Calculated properties

PET-MAD-S 1.6 (machine-learned potential) run on W2Mo3N5 (P-6m2) (remark: without LO-TO splitting) finished: highest phonon wavenumber at q = 0 (without LO–TO splitting) = 514 1/cm
r2SCAN run on Hg2Be3S3Te2 (R3m) (remark: without LO-TO splitting) finished: highest phonon wavenumber at q = 0 (without LO–TO splitting) = 621 1/cm
r2SCAN+D3(BJ) run on CsKAs2O4 (C2) finished: calculated bandgap energy = 3.14 eV
r2SCAN run on Ca6PtAg (Amm2) finished: lattice parameter along the a axis = 9.562 Å, lattice constant b = 4.168 Å, c-axis lattice parameter = 13.02 Å, mass density = 3.478 g/cm3, average nearest-neighbor distance = 3.056 Å
PBEsol run on Pb4Sb2O (I4/mmm) (remark: without LO-TO splitting) finished: highest phonon wavenumber at q = 0 (without LO–TO splitting) = 142 1/cm
HSE06 run on TaPt2 (Immm), +1.2% shear, axes [100] and [010] finished: minimum optical phonon frequency ω_min at the Γ point (imaginary modes negative) = 109.8 1/cm
PET-OMat-S (machine-learned potential) run on Hg2Zn3S5 (R3m) finished: E_f = -0.50 eV/atom
MACE-MPA-0 (machine-learned potential) run on ScAuTe2 (R3m) (remark: without LO-TO splitting) finished: highest phonon wavenumber at q = 0 (without LO–TO splitting) = 192 1/cm
MACE-MPA-0 (machine-learned potential) run on orthorhombic NiGe (remark: without LO-TO splitting) finished: highest phonon wavenumber at q = 0 (without LO–TO splitting) = 251 1/cm
TPSS run on Y2Cu2Zn (Immm) finished: calculated bandgap energy = 0.00 eV
r2SCAN run on CoSiSO2 (Pmc21), pressurized to 4 GPa finished: highest spin magnetic moment among all atomic sites = 1.043 μB
PBEsol run on Mo2Pb3Sb (Fmm2) finished: incompressibility = 114 GPa